First-principles data

According to OFR2, AgSi$_2$Bi$_3$ [Cc] has a DOS within ~0.4 eV of E$_F$ of 0.202 states/eV per atom.